First-principles data

PBE gives zinc-site magnesium (Mg_{Zn}) in zinc metagermanate ilmenite (substitution level 1/8) a substitution energy E_sub of -2.95 eV. r2SCAN predicts that mercury-site gallium (Ga_{Hg}) (site 1 of 2) in Hg₅In₂Te₈ [I4̄m2] (substitution level 1/10) (remark: doubtful: it includes the strain energy of another functional's geometry) has a substitution energy E_sub of -0.07 eV.